Calculated properties

According to HSE06, the (101) surface plane of chalcopyrite silver aluminum telluride (Te-terminated, with Al beneath, from the bulk band edges) has an electron affinity χ of 3.58 eV.
At the r²SCAN+rVV10 with HSE06 band edges level, a native Te interstitial in BeCd3Te4 (I-42m) shows an unpaired electron count at charge +1 of 1 and an unpaired electron count at charge 0 of 0.00.